Simulation summary

ordered ZnS0.25Se0.5Te0.25 (space group Cm, monoclinic) | evGW@r²SCAN | computed E_gap 2.6 eV